Computed values

a near-interface B_Si defect on a Si DB site (three N neighbors) in the SiO2/Si3N4 stack (6.8 Å from interface 1 on the amorphous Si3N4 side) was studied in TASK (remark: one site in one model; a metastable level in HSE06; the same calculation in HSE06 missed its lab check), where its E(0/-1) − E_V, with E_V of amorphous Si3N4 equals 3.15 eV and its E(-1/-2) − E_V, with E_V of amorphous Si3N4 equals 2.04 eV.